Calculated properties

Compound & System & Functional & Remark & Median of E$_{site}$ − E$_{min}$ over the other sites [eV] \\
\hline
an extra C atom in amorphous Ti35Al15N50 & mean over cells & r2SCAN on a learned potential's geometries & a learned potential made the glass; too high, as those sites weren't relaxed in DFT & 3.43 \\